Calculated properties

r²SCAN+U gives MgCrO4 (space group Cmcm) a crystallographic density D_x of 3.22 g cm⁻³ and a decomposition energy ΔE_d (compound minus competing phases) of -82 meV per atom. r²SCAN+U predicts that Ba2LuWO6 (barium lutetium tungsten oxide) (space group I4/mmm) has a crystallographic density D_x of 8.31 g cm⁻³ and a decomposition energy ΔE_d (compound minus competing phases) of 4 meV per atom. r2SCAN predicts that SiO2 (space group I-43m) has a crystallographic density D_x of 1.77 g cm⁻³, a decomposition energy ΔE_d (compound minus competing phases) of 16 meV per atom and an atomization energy per atom of 6.46 eV/atom. In the lab, SiO2 (amorphous) shows a density of 2.27 g/cm³ (300 K). In the lab, SiO2 (cristobalite) shows a cohesive energy of 1845 kJ/mol. r2SCAN predicts that Li5NBr2 (space group Immm) has a crystallographic density D_x of 2.52 g cm⁻³, a decomposition energy ΔE_d (compound minus competing phases) of -13 meV per atom and an atomization energy per atom of 3.04 eV/atom. r²SCAN+rVV10 predicts that TaI3Br (space group C2) has a crystallographic density D_x of 6.11 g cm⁻³, a decomposition energy ΔE_d (compound minus competing phases) of 10 meV per atom and an atomization energy per atom of 3.50 eV/atom. r²SCAN+U predicts that LiV2Br6 (space group Fdd2) has a crystallographic density D_x of 4.08 g cm⁻³. PBE gives GeVO4 (space group I41md) a crystallographic density D_x of 5.24 g cm⁻³, a decomposition energy ΔE_d (compound minus competing phases) of 34 meV per atom and an atomization energy per atom of 5.54 eV/atom. r²SCAN+U+rVV10 predicts that NiMnSc2O6 (space group P21/c) has a crystallographic density D_x of 5.09 g cm⁻³ and a decomposition energy ΔE_d (compound minus competing phases) of 12 meV per atom.